At the EAM (force field) level, Ta3W2Mo3 (Pmmm) (+2% biaxial strain in the (001) plane) shows an atomic volume of 16.8 Å3/atom.